{"formula": "wurtzite AlN", "sg": "P63mc", "case": "N on Al's site, charge -3, spin 1/2, about C1 symmetry, nucleus: Al with 5 N at 1.83 to 2.17 Å, 1.97 Å from the atom with the most spin", "xc": "HSE06", "remark": "the isotropic part lacks core polarization", "principal ²⁷Al hyperfine coupling of smallest magnitude [MHz]": -12.5, "intermediate-magnitude principal component of A(²⁷Al) [MHz]": -13.9, "largest-magnitude principal component of A(²⁷Al) [MHz]": -14.1}